DFT results

Compound; Space group; Case; experiment; Functional; Remark; Result
Al₂O₃ (010); P2₁/c, monoclinic; 18.0 Å thick layer; Al2O3 (phase not stated): electron affinity = 1 eV; PBEsol; -; electron affinity χ 4.2 eV
4H(a)-TaSe₂; -; sheet, N = 3 layers; -; rev-vdW-DF2; -; electronic density of states near the Fermi level (within about 0.2 eV) 0.810 states/eV per atom
PtCu5; Cm; -; -; r2SCAN; -; "a-axis length 9.478 Å; cell length b 2.691 Å; c-axis length 6.009 Å"
La₂NiPtO₆; C2/m, monoclinic; Bi-on-Ni substitution, 1 out of 4; -; PBEsol+DMFT; not the ground state; "largest long-lived d-shell local moment in the paramagnetic state 1.815 μB; largest equal-time local magnetic moment of any d shell 1.877 μB"
CaRh₂GaGe; I4mm, tetragonal; -; -; HSE06; -; electronic density of states near the Fermi level (within about 0.4 eV) 0.329 states/eV per atom
2H-BaNiO3; P63/mmc; Cr substituting for Ni, 1 in 6; -; PBEsol+U; -; "total spin magnetic moment of the cell 2 μB; maximum spin magnetic moment on a single atom 1.681 μB"
Y₄AsSe₃; Cmmm, orthorhombic; Te-on-Se substitution (site 1 of 2), 1 out of 12; -; r2SCAN; -; substitution energy 1.0 eV
Ag₃GaBi₃S₈; R3̄m, rhombohedral; neutral interstitial Ga, 30-atom supercell; -; LDA; -; electronic density of states near the Fermi level (within about 0.4 eV) 0.116 states/eV per atom
CaInO₂Cl; C2/m, monoclinic; neutral missing In atom, pure-element reservoirs, 30-atom supercell; -; optB86b-vdW; doubtful: it includes the strain energy of another functional's geometry; formation energy E_f 8.4 eV
InBi₂Se₄; R3̄m, rhombohedral; sheet, 1 ML; -; r2SCAN+D3(BJ); -; formation energy per atom -0.4 eV per atom
MgBe₂P₂; P3̄m1, trigonal; neutral missing Be atom, pure-element reservoirs, 45-atom supercell; -; SCAN; -; formation energy E_f 2.2 eV
Heusler alloy TiRu₂Ge (110); -; 10.6 Å thick layer; -; HSE06; -; electronic density of states near the Fermi level (within about 0.2 eV) 0.260 states/eV per atom